Formula, Space group, Case, Functional, Remark, Result
Cu2O(100) with 5.6 bridging OH per nm² (a model of copper's native oxide), -, "reaction CoCp2 → Co(C5H5)* + C5H5* (CoCp2 = bis(cyclopentadienyl)cobalt), 1.43 nm² cell", rev-vdW-DF2//r²SCAN+rVV10, r2SCAN+rVV10 missed its lab check on barriers; a higher saddle may lie on the way; a lower path may exist; a spin crossing wasn't calculated; its electronic state is in doubt, activation barrier relative to the adsorbed state 2.36 eV; transition-state energy referenced to the reactants at infinite separation 1.75 eV
Al_Ru at the Σ3 (112)[1-10] STGB in CsCl-type RuAl, -, 0.87 nm² per antisite atom, r²SCAN, not checked against measurements; the host has moments that may be an artifact, "segregation energy at the free surface minus that at the interface per antisite atom (both negative if bound), for the most stable site on either fracture surface -1.34 eV; change in the work of separation per unit area, antisite atom at its most stable site on either fracture surface -0.25 J m⁻²; ΔE_seg^s, bulk RuAl substitutional site → most stable site on either fracture surface, antisite atom (negative if segregation is favored) -1.98 eV"
an α-In2Se3-type monolayer of In2S3 in its polar form, -, "the polar form is taken with its fourfold metal below and sixfold above, in an applied vertical field D/ε0, positive upward, atoms held fixed, steps are vacuum above minus below, without the applied field's own drop", r²SCAN+rVV10, not checked against measurements, ΔV at D/ε0 = -2 V/nm -3172.9 mV; ΔV at D/ε0 = -1 V/nm -2406.1 mV; ΔV at D/ε0 = -0.4 V/nm -1945.8 mV; ΔV at D/ε0 = 0 V/nm -1639.0 mV; ΔV at D/ε0 = 0.4 V/nm -1332.0 mV; ΔV at D/ε0 = 1 V/nm -871.3 mV
amorphous Ga-Zn oxide (Ga:Zn = 5:1), -, "O vacancy (charge +1; the missing O was bonded to 3 Ga; nearest metals Ga at 1.8 Å, Ga at 2.0 Å, Ga at 2.3 Å, Ga at 3.2 Å and Ga at 3.7 Å)", r²SCAN, not checked against measurements; a learned potential made the glass; this form is never the stable one in HSE06, "standard deviation of the full EPR spectrum due to In, Ga and H hyperfine splittings 95.5 mT; root-mean-square width of the entire electron spin resonance spectrum arising from indium, gallium and hydrogen hyperfine interactions (neglecting the nucleus that broadens it most) 11.7 mT; fractional spin participation ratio in a supercell of approximately 170 atoms 0.032"
reaction CH3CH(CH3)NC(CH3)N* + O* → CH3C(CH3)NC(CH3)N* + OH* on the Cu(111) surface, -, -, r²SCAN+rVV10//rev-vdW-DF2, the same calculation in rev-vdW-DF2 missed its lab check, ΔE‡ from the separately adsorbed reactants 1.07 eV
amorphous oxide with a metal composition of In:Ga:Zn = 1:1:2, -, "O atom (bonded to 2 In, 1 Ga and 1 Zn; 2.84 Å from the defect) at an O vacancy (charge +2; the missing O was bonded to 1 In, 1 Ga and 2 Zn; nearest metals Zn at 2.4 Å, In at 2.5 Å, Zn at 2.7 Å, Zn at 2.9 Å and Ga at 3.0 Å)", HSE06 on r²SCAN geometries, "such values missed their lab check; a learned potential made the glass; includes a lasting rearrangement of the glass; the sign means little, as η is near 1", ¹⁷O QCC (C_Q) -2.55 MHz
amorphous HfO2 with 6.7 OH per nm², -, "HfI4 adsorbed on a full inhibitor layer of trimethoxy(propyl)silane (bound by Si(nPr)(OMe)3 + H* → SiC5H13O2* + CH4O; 2.5 per nm²), less one molecule per cell,, 1.19 nm² cell", transition-state theory on r²SCAN+rVV10, not checked against measurements; one patch of a glass that a learned potential made; with estimated vibrations, "Ea(molecular desorption, 250 °C) in the Arrhenius rate law 1.39 eV; log10 of the attempt frequency for molecular desorption in s⁻¹ at 250 °C 18.9; log10 of the first-order rate constant for molecular desorption in s⁻¹ at 150 °C 2.3; log10 of the first-order rate constant for molecular desorption in s⁻¹ at 250 °C 5.5; log10 of the first-order rate constant for molecular desorption in s⁻¹ at 350 °C 7.7"
α-cristobalite SiO2 (101) with silanol number αOH = 4.9 nm⁻² (single silanols), -, "C atom (in C13H17HfO4; bonded to 3 C and Hf) of the adsorbed product of the step O-Hf(MeCp)2(OMe)* + O3 → O-Hf(MeCp)(OMe)(MeCpO3)* (earlier: Hf(MeCp)2Me(OMe) binds at O-H and loses Me as CH4), surface coverage 0.61 nm⁻²", r²SCAN on r²SCAN+rVV10 geometries, the product may have lower forms, "Bader atomic charge q(C) in the electronic ground state -0.14 e; Bader atomic charge q(C) in the core-hole final state, hole charge counted -1.25 e; change in adsorbate Bader electron population from the ground state to the core-hole state (overestimates electron transfer) 0.11"
zincblende Zn0.67Mg0.33O with 4.17% Y and 2.08% charge-compensating vacancies on the cation sublattice, -, "fully relaxed, single Zn29Mg16Y2O48 SQS", r²SCAN+rVV10, not checked against measurements, energy relative to the wurtzite phase 43.9 meV per formula unit
silicon-rich amorphous SiN:H network in which H makes up 13% of the atoms (Si52N56H16 cell), -, "reaction Si-Si + H2O → Si-OH + H-Si of one molecule with one Si-Si bond, for one 2.5 Å bond taken as typical, between an attacked Si with 3 N and 1 Si nearest neighbours and a leaving Si with 3 N and 1 Si at 81°, 109° and 133° to the bond", r²SCAN on r²SCAN+rVV10 geometries, not checked against measurements; the glass is a bond-switching model, energy of the pre-reaction complex relative to the gas-phase molecule and the bare glass -0.52 eV
Σ3 (112)[1-10] symmetric tilt CSL boundary in CsCl-type IrAl with Al substituted by Cl, -, "replacing aluminum 1.3 Å from the grain-boundary plane, one solute atom for every 0.88 nm²", r²SCAN, not checked against measurements, segregation energy relative to a substitutional site in bulk IrAl (negative = favorable segregation) -1.34 eV
first transition state in the aqueous cleavage of the Ge-O bond of Ge(OH)3-OSi(OH)3 (a cluster model of SiGe's oxide) by water, -, "3 further explicit waters, in pure water, associative path; at this point: Ge-O forms", ωB97M-V/SMD//B3LYP-D4, -, Wiberg bond index of the Ge–O bond to the leaving group 0.72; IAO charge on the central Ge atom 1.77 e; leaving-oxygen IAO charge -0.98 e; Ge-O WBO (bond being formed) 0.16
low-density a-InGaZnO4 (ρ = 5.24 g/cm³), -, "In atom (bonded to 5 O; 3.60 Å from the defect) at an O vacancy (charge +2; the missing O was bonded to 2 In, 1 Ga and 1 Zn; nearest metals Zn at 1.9 Å, Ga at 2.0 Å, In at 2.3 Å, In at 3.1 Å and In at 3.6 Å)", LAK on r²SCAN geometries, "such values missed their lab check, which had only other elements; a learned potential made the glass; includes a lasting rearrangement of the glass", ¹¹⁵In C_Q 170 MHz
CH3CH2OH(ads) on CO-precovered Rh(111) with a CO areal density of 9.9 × 10^14 cm⁻², -, 1.01 nm² surface supercell, rev-vdW-DF2, -, q_ads (Bader) 0.16 e; adsorption-induced work function change -0.74 eV; harmonic ν_max of the adsorbate 3478 cm^-1
silicon-I, -, "Al_Si–Al_Si pair, charge -1, spin 1/2, about D3d symmetry, nucleus: Si with 3 Si at 2.34 to 2.35 Å and 1 Al at 2.40 Å, 2.4 Å from the atom with the most spin, mean of 6 alike", DD-PBE0 on HSE06 geometries, -, N↑ − N↓ in the atom's Voronoi cell 0.027 electrons
amorphous oxide with a metal composition of In:Ga:Zn = 5:1:6, -, "Zn atom (bonded to 5 O at 1.96 to 2.27 Å), defect-free, melt-quenched sample 1", r²SCAN with semicore states, "such values missed their lab check; a learned potential made the glass; the sign means little, as η is near 1", ⁶⁷Zn quadrupolar coupling constant C_Q -25.0 MHz
two-atom system of uncharged Ga and Rb in free space, -, "most stable electronic state found, E = 0 for the dissociated atoms", scalar-relativistic LDA, not checked against measurements, two-body interaction energy at 0.25 Å separation 11576.9 eV; two-body interaction energy at 0.3 Å separation 7467.2 eV; two-body interaction energy at 0.35 Å separation 4987.3 eV; two-body interaction energy at 0.4 Å separation 3485.2 eV; two-body interaction energy at 0.45 Å separation 2486.6 eV; two-body interaction energy at 0.5 Å separation 1816.1 eV
pristine Ru(0001) compared to a-SiO2 with a surface OH density of 4.1 per nm², -, "initial uptake of tricarbonyl(trimethylenemethane)ruthenium after the inhibitor 2,2,6,6-tetramethyl-3,5-heptanedione (enol) (100 Pa; a layer with a one-molecule gap in each cell wherever it stays), precursor pressure of 10 Pa", transition-state theory on r²SCAN+rVV10 (no better than guessing on published processes), "this method missed its lab check on sticking probabilities; first steps on ideal surfaces, not a film's selectivity; one patch of a glass that a learned potential made; the reference surface relaxed to a lower form; the slab has a lower form; this approach missed its lab check on selectivity; uptake on Ru(0001) is rough; uptake on SiO2 may be too low", log10 of the uptake rate ratio of Ru(0001) to SiO2 at 150 °C 7.6
bare Mo(110), -, "reaction MoO2Cl2 → MoO2Cl* + Cl* at a full inhibitor layer of bis(dimethylamino)dimethylsilane (bound by SiMe2(NMe2)2 → SiC6H17N2* + ½ H2; 2.0 per nm²), less one molecule per cell,, 1.54 nm² cell", rev-vdW-DF2//r²SCAN+rVV10, not checked against measurements, reaction energy from the separated reactants to the adsorbed products -4.95 eV
near-interface Ti_Zn plus H in an a-Al2O3/a-InGaZn4O7 stack, -, distance from interface 1 into the amorphous InGaZn4O7: 2.3 Å, HSE, one site in one model; includes a wider rearrangement of the stack; not checked against measurements, "reaction energy for defect passivation using H2 molecules as source or sink of atoms, Fermi level at the middle of the amorphous InGaZn4O7 band gap (exothermic negative) -1.19 eV"
2H-WSe2, P63/mmc, "P on Se's site next to interstitial H, 2H polytype, at the measured lattice, charge 0, atom: P with 1 H at 1.41 Å, 3 W at 2.38 Å and 1 Se at 3.05 Å, part of the defect", r²SCAN ΔSCF, "such values missed their lab check, which had only other elements", P 2p binding energy minus that of phosphorus substituting for selenium in charge state -1 1.75 eV; P 2p initial-state CLS vs. P_Se (q = -1) 1.49 eV; final-state contribution to the P 2p core-level shift relative to P on the Se site in charge state -1 0.26 eV
Ruddlesden-Popper-type Sr3Hf2O7, -, "film orientation: (001), biaxial strain: -2%, space group: C2/c, axes: ideal Ruddlesden-Popper cell with a ≤ b", GGA-PBEsol, not checked against measurements, a-axis lattice constant 3.999 Å; unit-cell dimension b 3.999 Å; cell length c 21.262 Å; Vf.u. 169.97 Å3; average bond angle at anions shared by neighboring octahedra 156.9 degrees; max. cell-angle deviation from 90° 0.3 degrees
wurtzite-type GaN with lutetium substituted on 33.3% of the cation sites, -, "(0001) epitaxial film, +3% biaxial strain, alloy modeled by one Ga32Lu16N48 SQS", r²SCAN, not checked against measurements, static dielectric tensor component ε11 = ε22 at constant strain (3 ∥ c) 11.50; ε∥(0) for E ∥ c at fixed strain 15.31
added La atom in a-ZrO2, -, "defect charge +3, ensemble average over cells", DD-PBE0 on r²SCAN geometries, not checked against measurements; a learned potential made the glass; a lower path may be missing; a saddle is unconfirmed, barrier to diffuse 10 Å from its lowest-energy site 6.86 eV